Compound  Symmetry  Case  Theory  Remark  Isotropic ¹¹⁹Sn hyperfine coupling constant A_iso [MHz]  Anisotropic ¹¹⁹Sn hyperfine coupling constant b (A∥ = a + 2b) [MHz]
rutile tin dioxide  P4_2/mnm  H_i-N_O associate, charge +1, spin 1/2, about Cs symmetry, nucleus: Sn with 5 O at 2.02 to 2.24 Å and 1 N at 2.10 Å, 2.1 Å from the atom with the most spin, mean of 2 alike  DD-PBE0 on HSE06 geometries  a lower, rearranged state exists; the isotropic part lacks core polarization  403  10.0